Calculated properties

[r2SCAN+SOC] Sc5Pd4Al (space group P4/mmm), (101) surface, 9.7 Å film: work function = 3.72 eV